With r²SCAN+rVV10, we obtain for Cs3K2In(CN2)3 (space group P1) a formation energy per atom of -0.50 eV/atom.

Calculations on titanium sulfide (Ti20S21) (space group Pmm2) with r²SCAN+rVV10 yield a formation energy per atom of -1.66 eV/atom.

Calculations on NaZr8In4Al2N4 (space group Pmm2) with PBEsol yield a formation energy per atom of -0.95 eV/atom.

With PBEsol, we obtain for BaSrHf2Pd4 (space group P4/mmm) a formation energy per atom of -0.56 eV/atom.